Calculated properties

Calculations on Li3RuO4 (P2/c) with time-dependent LDA yield a main peak of electron energy loss by TDDFT of 22.8 eV.

Calculations on LiNdSb2 (P4/nmm) with r2SCAN yield a density of 6.35 g/cm³, an energy above competing phases of -17 meV/atom and a states at Fermi level of 0.23 per eV per atom.

Calculations on chalcopyrite AgGaSe2 (I-42d) with strained cells' levels (r²SCAN, without spin-orbit coupling) yield an electrons' deformation potential of 5.4 eV.

With r²SCAN+U, we obtain for CuMnVO4 (Cmcm) a lowest optical vibration of 50 cm⁻¹.

Calculations on Sr3Nb2O8 (R-3m) with r²SCANh yield a computed band gap of 5.77 eV.

With Eliashberg theory (on r²SCAN's linear response, with PBEsol's spin-orbit correction), we obtain for ScHf4N5 (R-3m) a Sommerfeld coefficient γ in r2SCAN, with any correction for spin-orbit coupling of 10.68 mJ/(mol K²), a superconducting temperature by anisotropic Eliashberg theory in r2SCAN, with any correction for spin-orbit coupling of 8.5 K, an electron-phonon coupling λ of 0.73, a superconducting temperature by isotropic Eliashberg theory of 7.9 K, a spread of the superconducting gap over the Fermi surface in r2SCAN, with any correction for spin-orbit coupling of 42 % and a London penetration depth without defects in r2SCAN, with any correction for spin-orbit coupling of 35 nm.

Calculations on SrHfN2 (P4/nmm) with a model fitted to full electron-phonon transport (PBEsol, on bands fitted to HSE06's) yield a best power factor with electrons, as a mean over directions, by a model fitted to full matrix elements of 6.4 μW/(cm K²).

Calculations on Ca2Nb2O7 (P-31m) with r2SCAN yield a bulk modulus of 70 GPa.

With DD-RSH-CAM with spin-orbit coupling, we obtain for SrSiO3 (P-1) a computed excess of the least direct gap over the band gap by DD-RSH-CAM of 0.00 eV.

Calculations on GeS2 (P63mc) with optB86b-vdW yield a density of 3.81 g/cm³ and an energy above competing phases of 81 meV/atom. When GeS2 (orthorhombic, Fdd2) is measured, the density is 2.94 g/cm³ (single crystal).

With PBEsol, we obtain for Y2Zn3 (Cmcm) a formation energy of -0.36 eV/atom.

With Boltzmann equation in r²SCAN, we obtain for Y6MoO12 (R-3) a share of the lattice thermal conductivity that is tunnelling between modes at 300 K by the Boltzmann equation in r2SCAN of 15.48 %, a ratio of the best direction's lattice thermal conductivity to the worst's at 300 K by the Boltzmann equation in r2SCAN of 1.33, a lattice thermal conductivity in its worst direction at 300 K by the Boltzmann equation in r2SCAN of 3.25 W/(m K), a mean width of the phonons, as a share of their frequency, at 300 K by the Boltzmann equation in r2SCAN of 2.94 % and a mean lattice thermal conductivity in r2SCAN at 300 K of 3.61 W/(m K).